First-principles data

According to DFT-HSE06, Mg3NiO4 (I4/mmm) has a maximum phonon frequency ω_max at Γ (HSE06, no NAC) of 654 cm-1, a maximum IR mode intensity calculated with HSE06 of 1557 km/mol per formula unit, a summed intensity of all IR-active modes per unit volume with the HSE06 hybrid functional of 63.97 km/mol per Å³, a HSE06-calculated ratio of the strongest infrared line's strength to the summed strength of all lines of 33 % and a wavenumber of the most intense infrared band calculated with HSE06 of 408 cm-1. At the DFT-HSE06 level, SrMgBiH (P4/nmm, tetragonal) shows a maximum phonon frequency ω_max at Γ (HSE06, no NAC) of 777 cm-1, a maximum IR mode intensity calculated with HSE06 of 3201 km/mol per formula unit, a summed intensity of all IR-active modes per unit volume with the HSE06 hybrid functional of 70.93 km/mol per Å³ and a HSE06-calculated ratio of the strongest infrared line's strength to the summed strength of all lines of 47 %. According to DFT-HSE06, KH (P6_3/mmc, hexagonal) has a maximum phonon frequency ω_max at Γ (HSE06, no NAC) of 787 cm-1, a maximum IR mode intensity calculated with HSE06 of 1911 km/mol per formula unit, a summed intensity of all IR-active modes per unit volume with the HSE06 hybrid functional of 63.27 km/mol per Å³, a HSE06-calculated ratio of the strongest infrared line's strength to the summed strength of all lines of 66 % and a wavenumber of the most intense infrared band calculated with HSE06 of 440 cm-1. According to DFT-HSE06, LiBa2Zr(PO4)3 (P6_3, hexagonal) has a maximum phonon frequency ω_max at Γ (HSE06, no NAC) of 1246 cm-1, a maximum IR mode intensity calculated with HSE06 of 4682 km/mol per formula unit, a summed intensity of all IR-active modes per unit volume with the HSE06 hybrid functional of 57.57 km/mol per Å³, a HSE06-calculated ratio of the strongest infrared line's strength to the summed strength of all lines of 29 % and a wavenumber of the most intense infrared band calculated with HSE06 of 977 cm-1. According to HSE06+D3, SrSnF4 (P4/nmm) has a maximum phonon frequency ω_max at Γ (HSE06, no NAC) of 482 cm-1, a HSE06-calculated ratio of the strongest infrared line's strength to the summed strength of all lines of 39 %, a maximum IR mode intensity calculated with HSE06 of 800 km/mol per formula unit, a summed intensity of all IR-active modes per unit volume with the HSE06 hybrid functional of 22.39 km/mol per Å³ and a wavenumber of the most intense infrared band calculated with HSE06 of 136 cm-1. According to DFT-HSE06, La2HfO2N2 (Pbam) has a maximum phonon frequency ω_max at Γ (HSE06, no NAC) of 654 cm-1. According to DFT-HSE06, BaLa2GeSe2 (P-3m1) has a maximum phonon frequency ω_max at Γ (HSE06, no NAC) of 185 cm-1, a maximum IR mode intensity calculated with HSE06 of 2539 km/mol per formula unit, a summed intensity of all IR-active modes per unit volume with the HSE06 hybrid functional of 18.86 km/mol per Å³, a HSE06-calculated ratio of the strongest infrared line's strength to the summed strength of all lines of 70 % and a wavenumber of the most intense infrared band calculated with HSE06 of 104 cm-1. According to DFT-HSE06, BaSrMg2Zn2P4 (P-3m1, trigonal) has a maximum phonon frequency ω_max at Γ (HSE06, no NAC) of 372 cm-1, a maximum IR mode intensity calculated with HSE06 of 1681 km/mol per formula unit, a summed intensity of all IR-active modes per unit volume with the HSE06 hybrid functional of 22.17 km/mol per Å³ and a HSE06-calculated ratio of the strongest infrared line's strength to the summed strength of all lines of 33 %. At the HSE06+D3 level, Bi4CdS7 (P-3m1, trigonal) shows a maximum phonon frequency ω_max at Γ (HSE06, no NAC) of 285 cm-1, a HSE06-calculated ratio of the strongest infrared line's strength to the summed strength of all lines of 74 %, a maximum IR mode intensity calculated with HSE06 of 6971 km/mol per formula unit, a summed intensity of all IR-active modes per unit volume with the HSE06 hybrid functional of 32.94 km/mol per Å³ and a wavenumber of the most intense infrared band calculated with HSE06 of 125 cm-1. According to DFT-HSE06, Ba4Zr(PO4)4 (R-3m, rhombohedral) has a maximum phonon frequency ω_max at Γ (HSE06, no NAC) of 1188 cm-1, a maximum IR mode intensity calculated with HSE06 of 7282 km/mol per formula unit, a summed intensity of all IR-active modes per unit volume with the HSE06 hybrid functional of 56.75 km/mol per Å³, a HSE06-calculated ratio of the strongest infrared line's strength to the summed strength of all lines of 35 % and a wavenumber of the most intense infrared band calculated with HSE06 of 939 cm-1. At the DFT-HSE06 level, Sr3SnS4 (Pm-3m) shows a maximum phonon frequency ω_max at Γ (HSE06, no NAC) of 223 cm-1. At the DFT-HSE06 level, CuGaSi2As4 (Pc, monoclinic) shows a maximum phonon frequency ω_max at Γ (HSE06, no NAC) of 422 cm-1, a maximum IR mode intensity calculated with HSE06 of 264 km/mol per formula unit, a summed intensity of all IR-active modes per unit volume with the HSE06 hybrid functional of 6.97 km/mol per Å³, a HSE06-calculated ratio of the strongest infrared line's strength to the summed strength of all lines of 22 % and a wavenumber of the most intense infrared band calculated with HSE06 of 399 cm-1.